We ran r2SCAN meta-GGA on WBe22 (Fd-3m) and found that its bulk modulus is 137 GPa.